DFT results

At the HSE level, monoclinic WO3 (P21/c) (at 5 GPa) shows a lowest optical phonon at the zone centre (negative if imaginary) of 49.62 cm⁻¹.

According to GGA-PBEsol, Ag5Li (Pmmm) has a lowest optical phonon at the zone centre (negative if imaginary) of 40.05 cm⁻¹.

At the GGA-PBEsol level, Pb₂BaF₆ (Immm) shows a lowest optical phonon at the zone centre (negative if imaginary) of 45.21 cm⁻¹, a mean electronic relative permittivity of 3.048 and a long-wavelength refractive index (mean over directions) of 1.746.

According to r²SCAN, Ge₃As₄ (P4̄3m) has a lowest optical phonon at the zone centre (negative if imaginary) of 77.74 cm⁻¹.

According to BEEF-vdW, RhKTe₂ (R3̄m) has a lowest optical phonon at the zone centre (negative if imaginary) of 83.49 cm⁻¹.

At the EAM (force field) level, CoZr₂ (I4/mcm) (remark: doubtful: it relaxed to a cell whose proportions differ from the given one's by over 8%) shows a lowest optical phonon at the zone centre (negative if imaginary) of 103.7 cm⁻¹.

According to r2SCAN+D3(BJ), Sn₂Ti₃S₅Se₅ (P3m1) (at 6 GPa) has a lowest optical phonon at the zone centre (negative if imaginary) of 24.94 cm⁻¹.

According to CHGNet 0.3.0 (machine-learned potential), Pt4AlGa3Ge4 (P-43m) has a lowest optical phonon at the zone centre (negative if imaginary) of -39.19 cm⁻¹.

According to GGA-PBEsol, ordered Sc₀.₅Ga₀.₅N (Cm) (-1% uniaxial strain along [010]) has a lowest optical phonon at the zone centre (negative if imaginary) of 131.2 cm⁻¹.

At the bond-order (force field) level, ordered Cd₀.₅Zn₀.₅Te (Pmm2) (+2% biaxial strain in the (001) plane) shows a lowest optical phonon at the zone centre (negative if imaginary) of 36.26 cm⁻¹.

At the GGA-PBEsol level, TaNb2SiC4 (P3m1) shows a lowest optical phonon at the zone centre (negative if imaginary) of 66.68 cm⁻¹.

At the PET-OMAD-S+D3(BJ) (machine-learned potential) level, Pt₂TiS₃Se₃ (Cm) (-2.25% biaxial strain in the (001) plane) shows a lowest optical phonon at the zone centre (negative if imaginary) of 73.14 cm⁻¹.